Calculated properties

Q: What does r²SCAN give for AuNiLa in C2/m, monoclinic?
A: The elastic modulus c11 is 127 GPa, the elastic modulus c12 is 82.8 GPa, the elastic modulus c13 is 78.1 GPa, the elastic modulus c22 is 119 GPa, the elastic modulus c23 is 69.3 GPa and the elastic modulus c33 is 99.0 GPa.